Calculated properties

At the HSE06 level, InAl2PAs2 (#44) shows a calculated smallest direct gap of 2.391 eV.

As measured, Mg2SiO4 (forsterite, Pnma) at ambient pressure has a band gap of 8.4 eV (single crystal). At the HSE06 level, Mg2SiO4 (magnesium orthosilicate) (#122) (at 6 GPa) shows a calculated smallest direct gap of 7.197 eV.

According to LDA, TeO3 (tellurium trioxide) (#167) (-3% biaxial strain in the (0001) plane) has a calculated smallest direct gap of 1.693 eV.

At the HISS level, BiSb3STe5 (#6) shows a calculated smallest direct gap of 0.654 eV.

According to HSE06, PoAlGaSe4 (#82) has a calculated smallest direct gap of 2.633 eV.

At the GW (G0W0 from r2SCAN) level, Na2H2S (C2/c) shows a calculated smallest direct gap of 6.036 eV.

According to HSE06, Ga3AlPAs3 (#25) (+1.5% biaxial strain in the (001) plane) has a calculated smallest direct gap of 1.747 eV.

At the PBE0 level, Be2ZnSSe2 (Cmc21) shows a calculated smallest direct gap of 5.084 eV.